Computed values

[r²SCAN] Cs2CdO2 [I4/mmm]: clamped-ion permittivity ε_∞ computed with the r2SCAN functional = 3.25
[r²SCAN] TaO(AsO4) [Pnma]: clamped-ion permittivity ε_∞ computed with the r2SCAN functional = 3.54
[r²SCAN] Y3ScO6 [R-3]: clamped-ion permittivity ε_∞ computed with the r2SCAN functional = 3.86
[r²SCAN] AlOF [Pmmn]: clamped-ion permittivity ε_∞ computed with the r2SCAN functional = 2.38